Co [P63/mmc], cleavage through a sheet of Se on Co sites in the (0001) plane, 4.78 Se per nm² or 1 per 4 primitive cells of the plane, neutral cell, cut between atomic planes 1.98 Å apart; r²SCAN on rescaled PBEsol geometries (remark: the same calculation in PBEsol missed its lab check); segregation energy per Se atom from the bulk to the relaxed fracture surface (negative for an embrittler): -2.29 eV; relaxed (W$_{sep}$ − W$_{sep}$,pure)/W$_{sep}$,pure: -39.6 %
AlN glass, reaction Al-N + H2 → Al-H + H-N of one molecule with one Al-N bond, at one 2.06 Å bond picked as typical, with the attacked Al bonded to 4 N, and the leaving N to 5 Al at angles of 90°, 96°, 110° and 154° to the bond; PBE0-D3(BJ) on r²SCAN+rVV10 geometries (remark: the same calculation in r2SCAN+rVV10 missed its lab check on reaction energies; a learned potential made the glass; other bonds change too; the search is unsure in glasses with a metal; the molecule falls apart with no barrier; includes a lasting rearrangement of the glass); energy of reaction from the separated gas molecule and glass, negative when energetically favored: 1.11 eV
Ta2AlC [P63/mmc], H trapped at a vacancy of Al, H next to 3 Ta, including the vacancy's formation, H taken from H2 gas, removed Al referred to the pure element; RPBE on rescaled r²SCAN geometries (remark: not checked against measurements); solution energy without ZPE correction: 2.06 eV; solution energy E$_{sol}$ with r²SCAN ZPE: 2.13 eV
ordered Hf$_{0.5}$Zr$_{0.5}$O$_{2}$ [Pc], Ge incorporated on the Hf sublattice, polar orthorhombic phase, Hf and Zr in alternate (001) planes, charge -1, spin 1/2, about C1 symmetry, nucleus: Ge with 3 O at 1.85 to 1.93 Å, part of the defect and with the most spin; PBEsol on HSE06 geometries (remark: this charge is never the stable one; the isotropic part lacks core polarization); isotropic ⁷³Ge hyperfine constant: -1002 MHz; ⁷³Ge dipolar hyperfine constant T (A∥ = a$_{iso}$ + 2T): -10.9 MHz
dissociation of adsorbed SiClF$_{3}$ into SiClF$_{2}$* and F* on Si-terminated NiSi$_{2}$(111); rev-vdW-DF2 (remark: not checked against measurements); ΔE$_{r}$ (each adsorbed species calculated separately): -0.64 eV
rutile (titania), H–H complex ($\mathrm{H_{i}}$–$\mathrm{H_{i}}$), charge 0, spin 1, about C1 symmetry, nucleus: O with 3 Ti at 1.87 to 2.02 Å, 2.02 Å from the atom with the most spin, mean of 2 alike; r²SCAN on HSE06 geometries; local spin population from Voronoi analysis: 0.011 electrons
CH3C(CH)CHC(CH)CH3 adsorbed on Ru(10-15); optB88-vdW//rev-vdW-DF2 (remark: the same calculation in rev-vdW-DF2 missed its lab check); formation energy relative to CH$_{4}$(g) and H$_{2}$(g): 4.56 eV
gaseous BCl(AsH3), name: (arsine)chloroboron; ωB97M-V without VV10//ωB97X-D3(BJ) (remark: not checked against measurements); mean static electronic polarizability ⟨α⟩: 10.9 Å^3
decomposition of adsorbed COOH to adsorbed CO and adsorbed OH on N/Ti-terminated TiN(100); harmonic transition-state theory on RPBE//rev-vdW-DF2 (remark: the saddle is mainly another motion than the bond's breaking); log10(k$_{1}$/s⁻¹), forward step, T = 200 °C: 8.1; log10(k$_{1}$/s⁻¹), forward step, T = 300 °C: 8.9; log10(k$_{1}$/s⁻¹), forward step, T = 400 °C: 9.5; log₁₀(k_−1/s⁻¹), reverse step, per site with θ = 1 for each reacting adsorbate, T = 300 °C: 2.1
Ni2Ga3 [P-3m1], r2SCAN structure; PBEsol + Boltzmann transport with a constant relaxation time (remark: the same calculation in r2SCAN missed its lab check on Hall coefficients for a constant mean free path); ordinary low-field Hall coefficient R$_{H}$ for B ∥ a at 295 K (negative for electrons): 2.54 ×10⁻¹⁰ m³/C; normal Hall coefficient at 295 K in a weak magnetic field parallel to c (negative for n-type conduction): 3.56 ×10⁻¹⁰ m³/C; orientation-averaged normal Hall coefficient at 295 K (low field, negative for n-type conduction): 2.88 ×10⁻¹⁰ m³/C
a-SiO$_{2}$ (4.1 OH/nm²), tricarbonyl(trimethylenemethane)ruthenium adsorbed on a full inhibitor layer of tris(dimethylamino)(methyl)silane (bound by SiMe(NMe2)3 + H* → SiC5H15N2* + C2H7N; 1.4 per nm²), less one molecule per cell,, 1.45 nm² supercell; transition-state theory on HSE06-D3(BJ)//r²SCAN+rVV10 (remark: not checked against measurements; one patch of a glass that a learned potential made; the slab has a lower form; with estimated vibrations); Arrhenius E$_{a}$ for molecular desorption at 250 °C: 0.73 eV; base-10 logarithm of the rate constant for desorption of the intact molecule in s⁻¹ at 150 °C: 8.8; base-10 logarithm of the rate constant for desorption of the intact molecule in s⁻¹ at 250 °C: 10.5; base-10 logarithm of the rate constant for desorption of the intact molecule in s⁻¹ at 350 °C: 11.6
α-AlF3(01-12) with one added AlF3 unit, ligand transfer F* + Si(CH3)4 → CH3* + SiF(CH3)3, which hands CH3 to the added Al atom (originally bonded to 5 F), 1.92 nm² cell; ωB97M-V//r²SCAN+rVV10 (remark: r2SCAN+rVV10 missed its lab check on barriers; a higher saddle may lie on the way; the barrier may be largely the molecule's release from another site); E$_{a}$ from the adsorbed state: 1.47 eV; transition state energy with respect to the separated reactants: 0.59 eV; activation energy of the reverse reaction, measured from the adsorbed products: 1.66 eV
the reaction CH3CH* → CH2CH* + H* on Ni-terminated δ-Ni2Si(100) (axes b < a < c); RPBE//rev-vdW-DF2; E$_{TS}$ − E$_{IS}$, with the adsorbed reactant as initial state: 0.42 eV
reduced-density amorphous InGaZnO$_{4}$ (ρ = 5.53 g cm⁻³), O atom (bonded to 1 In, 1 Ga and 1 Zn at 1.82 to 2.26 Å), no defects, quench #2; r²SCAN with semicore states (remark: such values missed their lab check; a learned potential made the glass); ¹⁷O quadrupolar coupling constant C_Q: 4.76 MHz
CO/β-Si$_{3}$N$_{4}$(0001) (clean surface), adsorbed as the whole molecule, 0.67 per square nanometre; ωB97M-V//r²SCAN+rVV10 (remark: not checked against measurements; the surface is metastable, as it has a lower form); binding energy to the surface (negative if bound): -1.63 eV
zincblende GaN with 41.7% Gd cation substitution, relaxed lattice parameters and positions (zero stress), one Ga$_{28}$Gd$_{20}$N$_{48}$ SQS, no configurational averaging; r²SCAN+rVV10; volume per cation: 28.00 Å^3
gaseous 1,3-C4H6, name: 1,3-butadiene; B2GP-PLYP-D3(BJ)//ωB97X-D3(BJ); VIE: 9.03 eV; adiabatic ionization potential: 8.81 eV
bare C54-TiSi2(001), surface Ti atom (bonded to 7 Si, and to O and N of the adsorbate; 0.1 Å above the adsorbate-free surface's top heavy atom) beside intact adsorbed N2O, coverage 0.64 per nm²; RPBE ΔSCF on r²SCAN+rVV10 geometries (remark: its lab check passed, but had no case like this; the thin slab distorts; the surface is metastable, as it has a lower form; at best metastable, as a reacted form is lower); Ti 2p3/2 binding energy shift relative to the substrate peak: 0.72 eV
aqueous conversion of [SiF3(OH)(H2O)] (trigonal bipyramidal, singlet) to [SiF3(OH)(H2O)2] (octahedral, singlet), water gained or lost referenced to the liquid; PBE0-D3(BJ)/SMD//B3LYP-D4 with no outer waters (remark: not checked against measurements); standard Gibbs free energy change at 25 °C: 25.7 kJ/mol
Gd in place of Hf at the 180° domain wall on (100) in polar orthorhombic (Pca21) Hf0.5Zr0.5O2, with the tetragonal pattern kept and the polar layers in register, cations ordered in planes that alternate along c, charge -1, defect at (0, 0, 0) of the non-polar parent's cell, one defect per 51 Å² of wall, wall moving with oxygen staying in its cation tetrahedron; LDA on r²SCAN+rVV10 geometries (remark: not checked against measurements; the fixed cell favours places midway through a step; depends on the cell's width; uncorrected for its images' field, which can attract the wall); E$_{a}$ for the wall step through the defect, easier direction: 0.054 eV; barrier to the wall stepping through the defect in the less favorable direction: 0.054 eV; overall migration barrier of the domain wall past the defect in the easier direction: 0.356 eV; overall energy barrier for the domain wall to pass the defect, harder direction: 0.374 eV
monoclinic gallium(III) oxide, H–C complex ($\mathrm{H_{i}}$–$\mathrm{C_{O}}$), charge -1, at a 3-fold site of O, Cs symmetry, local vibrational mode: the 4th highest of 4, mainly a stretch of Ga-C; DFT-r2SCAN (remark: may lie within the host's longitudinal optical band); KE(defect C)/KE(mode): 0.45; KE(defect H)/KE(mode): 0.41; fractional contribution to the mode kinetic energy from a Ga neighbour 1.88 Å away from the C of the defect: 0.04
nitrogen substituting for oxygen in amorphous indium gallium zinc oxide (In:Ga:Zn = 1:1:2), O site, original bond lengths 1.88 Å (Ga) and 2.02, 2.07, 2.08 Å (Zn); DFT-HSE06 (remark: a learned potential made the glass; not checked against measurements, and a related check on crystals missed; a single hole may be bound too weakly; one site in one model; may include the glass's own relaxation); (0/+1) defect level below the bottom of the conduction band: 1.58 eV; (0/+1) defect level above the top of the valence band: 1.00 eV
electron-impact ion-pair formation from gas-phase Te(CF$_{3}$)$_{2}$ producing Te(CF$_{3}$)⁻ and CF$_{3}$⁺; B2GP-PLYP-D3(BJ)//ωB97X-D3(BJ) (remark: not checked against measurements); thermodynamic threshold energy at 0 K: 8.57 eV
SiPh(OMe)3 adsorbed on Si(100)-(2×1), with one OH and one H on each dimer, and every OH on the same side of the row, coverage 0.42 per nm², intact; ωB97M-V//r²SCAN+rVV10 (remark: not checked against measurements); binding energy to the surface (negative if bound): -0.95 eV
amorphous 3:1:1 indium-gallium-zinc oxide, O atom (bonded to 4 In at 2.14 to 2.31 Å), no defects, quench #2; LAK on r²SCAN geometries (remark: such values missed their lab check; a learned potential made the glass); ¹⁷O quadrupolar coupling constant C_Q: 1.51 MHz
Cu2 Mo3 Se4 [P-1], relaxed using the r2SCAN functional, a the shortest axis and c the longest; r²SCAN+SOC + Boltzmann transport with a constant relaxation time (remark: the same calculation in r2SCAN missed its lab check on Hall coefficients for a constant mean free path; the mean Hall coefficient's sign depends on the scattering that is assumed; so anisotropic that a polycrystal's value can lie far from the mean); orientation-averaged normal Hall coefficient at 295 K (low field, negative for n-type conduction): -18.1 ×10⁻¹⁰ m³/C
a free-standing (010) film of 6 cation layers cut from monoclinic (P21/c) ZrO2, with 1 × (O replaced by 2 F) on each face per 27 Å² cell; r²SCAN+rVV10 (remark: not checked against measurements; the k-mesh can miss a band edge); depth of the bulk conduction band minimum below the mean vacuum level of the two faces: 4.10 eV
cubic indium(III) oxide, In-vacancy-assisted migration of In-site Ga, path: the lowest for long-range travel, charge -3; DFT-HSE06 (remark: a rival form or path lies close; not checked against measurements); lowest eigenvalue of the saddle-point elastic dipole tensor relative to the orientation-averaged ground state (positive for lattice expansion): -8.8 eV; second-largest eigenvalue of the migration dipole tensor P$_{sad}$ − ⟨P$_{gs}$⟩, ground state averaged over its orientations, positive sign for dilation: 1.5 eV; max. principal value of the migration dipole tensor, transition state minus orientational average of the ground state (> 0 for expansion): 7.7 eV
gas-phase electron-impact dissociative ionization WHF$_{5}$ + e⁻ → H⁺ + WF$_{5}$ + 2e⁻; CCSD(T)//ωB97X-D3(BJ) (remark: not checked against measurements); thermodynamic threshold energy at 0 K: 15.59 eV
SiF2 adsorbed on bare α-Al2O3(0001), coverage 0.73 per nm², reacted: split into Si (on O) and 2 × F (on Al), 2 Si-F bonds opened; rev-vdW-DF2//r²SCAN+rVV10 (remark: not checked against measurements; other products may be lower); reactive adsorption energy from the gas (negative if exothermic): -3.47 eV
gas-phase ion-pair formation e⁻ + CoCl2(SMe2) → CoCl(SMe2)⁺ + Cl⁻ + e⁻; ωB97M-V//ωB97X-D3(BJ) (remark: not checked against measurements); thermodynamic threshold energy at 0 K: 7.36 eV
the aqueous conversion of [Sc(NH3)(OH)(H2O)4]²⁺ (octahedral, singlet) to [Sc(NH3)(OH)(H2O)5]²⁺ (pentagonal bipyramidal, singlet), balanced by liquid water; r²SCAN-D4/SMD//B3LYP-D4 with no outer waters (remark: not checked against measurements); standard Gibbs free energy change at 25 °C: 9.6 kJ/mol